Calculated properties

* reaction Ni(dmap)2* → Ni(dmap)* + dmap* on Al/Ni-terminated NiAl(110) precovered with 12.2 Al per nm², 1.64 nm² cell, dmap: 1-dimethylamino-2-propoxide: RPBE//rev-vdW-DF2 (remark: the clean surface was searched harder than the layer; the saddle is mainly another motion than the bond's breaking; DFT didn't follow the whole path; the clean surface's value is doubtful; further bonds break past the saddle; it binds differently on the clean surface) transition-state energy relative to that on the clean surface, both referenced to the gas phase -0.97 eV
* amorphous In-Zn-O with In:Zn = 1:1, O atom (bonded to 4 In at 2.13 to 2.32 Å), melt-quench model no. 7, without defects: r²SCAN with semicore states (remark: such values missed their lab check; a learned potential made the glass) C_Q(¹⁷O) -3.10 MHz
* a-HfO<sub>2</sub> dosed with 0.8 HCl per nm², starting from the bare surface, recoil ejection of HfCl from the surface, COM kick to HfCl along the outward normal, 5 Hf-O bonds to slab, group's Hf at depth 2.21 Å from topmost atom, A<sub>cell</sub> = 1.19 nm², T = 0 K: PBEsol on r²SCAN geometries (remark: not checked against measurements; a learned potential made the glass) frozen-fragment dissociation energy for loss of neutral HfCl 19.33 eV
* distorted cubic TaN(100) without adsorbates, O atom (bonded to C and Si) of intact adsorbed Si(OEt)4, θ = 0.65 nm⁻²: r²SCAN ΔSCF on r²SCAN+rVV10 geometries (remark: not checked against measurements; the thin slab distorts; the surface is metastable, as it has a lower form; the slab is probably too thin, so it may be 0.4 eV off; the hole is probably overscreened in this small cell) core-level O 1s binding-energy shift (relative to O bonded to C and Si in gaseous Si(OEt)4, after adding the adsorbate-free surface's work function) -0.77 eV, final-state (screening) part of the O 1s shift (relative to O bonded to C and Si in gaseous Si(OEt)4, after adding the adsorbate-free surface's work function) -1.70 eV
* lanthanum- and hydrogen-doped tetragonal Hf<sub>0.5</sub>Zr<sub>0.5</sub>O<sub>2</sub> (space group P42/nmc) with La on 3.12% of the cation sites and H on 1.56% of the anion sites, σ = 0, single SQS configuration, Zr<sub>16</sub>Hf<sub>15</sub>LaO<sub>63</sub>H: GGA-PBEsol (remark: the same calculation in r2SCAN+rVV10 missed its lab check) energy above the polar orthorhombic phase (Pca2_1) 50.7 meV per formula unit
* aqueous-phase scission of the silicon–oxygen bond in SiF<sub>3</sub>-OSiH<sub>3</sub> (a molecular model for SiO<sub>2</sub>) by the F⁻ ion, 4 additional explicit water molecules, 1 M etchant, associative mechanism: ωB97M-V/SMD//B3LYP-D4 (remark: this method missed its lab check) G(first intermediate, adduct) − G(separated reactants) at 25 °C -32.9 kJ mol⁻¹, ΔG of TS2 vs. separated reactants (Si–O formation, 25 °C) -17.1 kJ mol⁻¹, second-intermediate free energy referenced to the free reactants (adduct, 25 °C) -33.1 kJ mol⁻¹, Int3 adduct free energy vs. free reactants (25 °C) 0.8 kJ mol⁻¹, free energy of the adduct INT4 relative to the isolated reactants at 25 °C -14.8 kJ mol⁻¹, relative free energy ΔG of the Si–O bond-breaking transition state TS5 at 25 °C (separated reactants taken as zero) -10.4 kJ mol⁻¹
* alpha-quartz silicon dioxide, Ir<sub>i</sub>, charge 0, spin 1/2, about C1 symmetry, nucleus: Si with 4 O at 1.61 to 1.63 Å, 2.67 Å from the atom with the most spin: DD-PBE0 on HSE06 geometries N↑ − N↓ in the atom's Voronoi cell -0.001 electrons
* a-In–Ga–Zn–O with cation ratio In:Ga:Zn = 1:4:1, In atom (bonded to 5 O; to 6 O without the defect; 2.52 Å from the defect) at an O vacancy holding one H (charge +1; as H on metal; the missing O was bonded to 1 In and 2 Ga; nearest metals Ga at 2.1 Å, In at 2.5 Å, Ga at 2.6 Å, Ga at 3.2 Å and Ga at 3.4 Å): r²SCAN (remark: not checked against measurements; a learned potential made the glass; without the cell's charged background, about 0.2 eV higher per unit of positive charge; with the core hole its sign may differ) initial-state indium 1s core-electron binding energy minus its mean value in the film without defects 0.21 eV, defect-induced initial-state shift in the In 1s binding energy of the same atom 0.24 eV
* interstitial Ag in organosilicate glass (SiCOH) with CH<sub>2</sub> making up a quarter of the inter-silicon bridges, cell average, taking the minimum-energy configuration from each cell: r²SCAN (remark: not checked against measurements; the glass is a bond-switching model) (0/+) level relative to the valence band maximum 3.15 eV, (−/0) level relative to the valence band maximum 3.37 eV
* Ni(iPr-dad) adsorbed on Al-terminated Ni2Al3(10-11), iPr-dad: 1,4-diisopropyl-1,4-diazabutadiene: rev-vdW-DF2 (remark: this method missed its lab check) energy of formation from Ni(s), CH<sub>4</sub>(g), NH<sub>3</sub>(g) and H<sub>2</sub>(g) 4.58 eV
* the reaction Si(CH3)(CHCH2)* → SiCHCH2* + CH3* on Al/Cu-terminated θ-CuAl2(101): rev-vdW-DF2 (remark: not checked against measurements; the surface itself rearranges) reaction energy with each species adsorbed separately 0.14 eV
* ZrSi2 (Cmcm), B trapped at a vacancy of Si, the lowest of the inequivalent Si sites, B next to 2 Si: r²SCAN Bader charge on B -1.54 e, QTAIM atomic basin volume of B 15.6 Å^3
* divanadium nitride (#162), vacancy-mediated Rh diffusion, occupying the V lattice site, associated with a missing V atom: PBEsol on r²SCAN geometries (remark: the same calculation in r2SCAN missed its lab check) extrinsic diffusion activation energy (fixed vacancy concentration) 2.37 eV
* adsorbate-free Cu (111) facet, C atom (in C10H14CuO4; bonded to H, 2 C and Cu) of the adsorbed product of the step Cu(acac)2 → Cu(acac)* + acac*, θ = 1.14 nm⁻²: PBEsol ΔSCF on r²SCAN+rVV10 geometries (remark: its lab check passed, but had no case like this; the product may have lower forms) E<sub>B</sub>(C 1s) (E<sub>F</sub> = 0, calibrated to one experimental line) 284.16 eV
* gas-phase electron-impact dissociative ionization of Nb(iPr)Cl<sub>4</sub> to NbCl<sub>4</sub>⁺ + iPr + 2 e⁻: r²SCAN-D4//ωB97X-D3(BJ) (remark: not checked against measurements) 0 K thermochemical threshold energy 8.95 eV
* β-carborundum, Mo<sub>Si</sub>, 3C polytype, charge 0, spin 1, about Td symmetry, nucleus: C with 3 Si at 1.87 Å and 1 Mo at 2.03 Å, 2.03 Å from the atom with the most spin, mean of 4 alike: r²SCAN on HSE06 geometries (remark: in a test radical the isotropic part was over 25% off the all-electron value) isotropic ¹³C hyperfine coupling constant -9.86 MHz, b(¹³C) (where A∥ = a + 2b) -0.26 MHz
* single adatom of Nb on a one-layer-thick MoSe<sub>2</sub> sheet: GGA-PBEsol (remark: the same calculation in r2SCAN+rVV10 missed its lab check on barriers; a closer site of lower spin may have been missed) adatom migration barrier for hopping in the most favourable direction 0.757 eV
* clean RuAl(110) surface, C atom (bonded to H, 2 C and Pt, and to Al of the surface) of intact adsorbed Pt(MeCp)Me3, θ = 1.00 nm⁻²: r²SCAN on r²SCAN+rVV10 geometries (remark: partly dissociated, with a bond stretched by over 18%; at best metastable, as a reacted form is lower) ground-state q<sub>Bader</sub>(C) -0.38 e, Bader charge on C in the core-hole state, including the charge of the hole -1.14 e, number of electrons gained by the adsorbate on core-hole formation from Bader analysis, which overestimates the charge transfer 0.78
* slab model of the orthorhombic Pca21 Hf<sub>0.5</sub>Zr<sub>0.5</sub>O<sub>2</sub> (111) surface (free-standing, 6 cation layers), polar axis c, Hf and Zr in alternate planes, with 1 × (OH⁻ added on the positive face and H⁺ added on the negative face), doped with 2 Y for Hf and 1 O vacancy per 45 Å² cell, dopants in the outermost cation layer at the polarization's negative face: r²SCAN+rVV10 (remark: not checked against measurements; includes a lasting rearrangement of the host; sensitive to the arrangement of H; the k-mesh can miss a band edge) ionisation potential at the positive polar surface 6.58 eV, ionization energy of the negative polar surface 5.02 eV, EA of the positively polarized surface 2.68 eV, electron affinity of the negative polar surface 1.12 eV, calculated band gap (counting any surface states) 3.90 eV
* alpha-aluminium oxide, Zn<sub>Al</sub>-Ca<sub>Al</sub> complex, charge -1, spin 1/2, about C1 symmetry, nucleus: Al with 6 O at 1.85 to 1.96 Å, 1.91 Å from the atom with the most spin: r²SCAN on HSE06 geometries (remark: the isotropic part lacks core polarization) isotropic component of the aluminum-27 hyperfine interaction -11.1 MHz, axial part b of the aluminum-27 hyperfine interaction (A∥ = A<sub>iso</sub> + 2b) 1.68 MHz
* interstitial O near the Si<sub>2</sub>N<sub>2</sub>O/Si(001) interface, interface 2, 0.6 Å into the Si, coordinated by 2 Si in charge state 0 and 2 Si in charge state -2, Fermi level at the valence-band maximum of Si, relative to the O<sub>2</sub> molecule: r²SCAN (remark: one site in one model; the defect moves or rebonds away from this site; not checked against measurements) formation energy (q = 0) -3.93 eV, formation energy (q = -1) -0.15 eV
* F/Si(100)-(2×1) (1 ML, one F per dimer atom), C atom (in C8H24N4Ta; bonded to 3 H and N; one of 8 alike) of reacted Ta(NMe2)5 (split into C8H24FN4Ta (with F from the slab, with no bond to the surface) and C2H6N (on Si)), θ = 0.85 nm⁻²: PBEsol ΔSCF on r²SCAN+rVV10 geometries (remark: not checked against measurements; other products may be lower) core-level C 1s binding-energy shift relative to C bonded to 3 H and N in gaseous Ta(NMe2)5 0.35 eV
* glassy MgAl<sub>2</sub>O<sub>4</sub>, reaction Mg-O + HF → Mg-F + H-O of one molecule with one Mg-O bond, at one 1.96 Å bond picked for a low transition state, with the attacked Mg bonded to 5 O, and the leaving O to 2 Al and 1 Mg at angles of 109° and 133° to the bond, with the molecule beside it, before it reacts: r²SCAN+rVV10 (remark: a learned potential made the glass; other bonds change too) Bader charge on Mg at the site of attack 1.69 e, leaving O Bader charge -1.65 e, q<sub>Bader</sub>(F of the molecule) -0.82 e, Bader charge of the transferred hydrogen 0.71 e
* near-interface In_P in the Al<sub>2</sub>O<sub>3</sub>/In-terminated InP(001) system, 7.8 Å into the InP from interface 2, the lower cation-terminated (001) face of InP against Al2O3, at a site bonded to 4 In: HSE (remark: one site in one model; a metastable level; includes a wider rearrangement of the stack; its depth differs with its charge; this method missed its lab check; includes rebonding) position of the vertical +4 → +3 level above the top of the valence band of InP 0.77 eV, ionic relaxation energy in charge state +3 after a vertical transition from charge state +4 0.51 eV, position of the vertical +3 → +4 level above the top of the valence band of InP -0.26 eV, ionic relaxation energy in charge state +4 after a vertical transition from charge state +3 0.53 eV, mass-weighted displacement ΔQ between charge states +4 and +3 7.1 amu^½ Å